Within DFT (LDA), baddeleyite-type (P21/c) Hf₀.₂₅Zr₀.₇₅O₂ with 1.56% of O sites left empty and no charge compensation of the vacancies (stress-free, one quasi-random Zr24Hf8O63 cell) (remark: not checked against measurements) is found to have a min(a_pc, b_pc, c_pc) of 5.073 Å, an intermediate edge length of the pseudocubic cell of 5.176 Å and a longest pseudocubic lattice constant of 5.220 Å.
Within DFT-r2SCAN, a Zn atom (bonded to 3 O and 1 H; to 4 O without the defect; 1.65 Å from the defect) at an O vacancy holding one H (charge -1; as H on metal; the missing O was bonded to 1 Ga and 2 Zn; nearest metals Zn at 1.6 Å, Ga at 1.7 Å, Zn at 2.1 Å, Zn at 2.8 Å and Zn at 3.7 Å) in underdense amorphous InGaZnO₄ of density 5.24 g/cm³ (remark: such values missed their lab check; a learned potential made the glass; it may ionize in a larger cell; metals trap two of the electrons, and in HSE06 such forms are almost never as stable as charge +1) is found to have a QCC C_Q for Zn-67 of -25.3 MHz and a η (EFG) of 0.15.
Within r2SCAN on r2SCAN+rVV10 geometries, an N atom (in C6H16NSi; bonded to 2 C and Si, and to Si of the surface) of reacted SiH3(NiPr2) (split into C6H16NSi (on Co and Si) and H (on Co and Si)) on bare CoSi2(111), ending in a Si-Co-Si trilayer (coverage 0.91 per nm²) (remark: other products may be lower) is found to have a N Bader charge (ground state) of -1.47 e, a Bader charge on core-ionised N, counting the hole's positive charge of -1.30 e and a screening electrons gained by the adsorbate with the core hole (Bader count, which overstates charge transfer) of 0.56.
The arsenic interstitial (Asᵢ) in 3C-SiC in F4̄3m was studied in DFT-HSE06 (remark: the guest may have taken a host atom's site), where its shortest As–C bond length, q = +5 equals 1.90 Å, its shortest As–Si bond length, q = +2 equals 2.20 Å and its shortest As–Si bond length, q = +1 equals 2.20 Å.
Within r2SCAN molecular dynamics, one impact of a neutral 35 eV Ar atom on clean Cu(111) surface (incident along the normal, on a line that passes 0.71 Å from Cu at the top and 1.90 Å from Cu at the top, slab at 0 K, depths below the host's highest atom, negative above it) (remark: one trajectory, not a mean) is found to have a slab kinetic energy at 1 fs of 0.00 eV, a slab kinetic energy at 6 fs of 0.00 eV, a slab kinetic energy at 11 fs of 0.00 eV, a slab kinetic energy at 16 fs of 0.00 eV, a slab kinetic energy at 21.3 fs of 0.42 eV and a slab kinetic energy at 25.2 fs of 6.15 eV.
A surface Hf atom (bonded to F and 5 O, and to O of the adsorbate; 3.3 Å below the adsorbate-free surface's top heavy atom) beside reacted acetic acid (split into C2H3O2 (on Hf) and H (on O)) on amorphous HfO2 with 6.7 F per nm² (coverage 0.84 per nm²) was studied in r2SCAN+rVV10 (remark: one small patch, and a learned potential made the glass; the surface is metastable, as it has a lower form; other products may be lower), where its bonded Hf–F distance equals 1.97 Å, its Hf-O bond length (min) equals 2.02 Å, its largest bonded Hf–O distance equals 2.38 Å and its length of the Hf-O bond to the adsorbed species equals 2.19 Å.
Within DFT-r2SCAN, a periodically ordered alloy containing 1 In_Ga per 4 Ga lattice sites in GaN in P6₃mc (wurtzite structure, neutral Ga3InN4 cell of symmetry P3m1, In fills whole (0001) planes, in tension along [0001], other stresses relaxed) is found to have a σ_true (tension, ε = 14%) of 32.0 GPa, a σ_true (tension, ε = 14.6%) of 31.9 GPa, a σ_true (tension, ε = 15%) of 31.6 GPa, a σ_true (tension, ε = 15.6%) of 31.3 GPa, a σ_true (tension, ε = 16.2%) of 30.6 GPa and a σ_true (tension, ε = 17.5%) of 26.9 GPa.
a Ge vacancy near the pseudomorphic Si₀.₇₅Ge₀.₂₅/Si(001) interface (0.7 Å into the Si0.75Ge0.25 from interface 1, at a site bonded to 4 Si) was studied in DFT-HSE06 (remark: one site in one model; the defect moves or rebonds away from this site; this method missed its lab check), where its isotropic Si-29 hyperfine coupling constant of the atom with the largest spin density, charge state -1 equals -388.8 MHz.